DFT results

GGA-PBEsol run on monoclinic Cd2 Mg1 O4 Zn1 [Pm], +3.6% biaxial strain in the (001) plane finished: V/N = 14.2 Å^3/atom
MACE-MPA-0+D3(BJ) (machine-learned potential) run on In2GaScSb4 [P3m1] finished: V/N = 33.2 Å^3/atom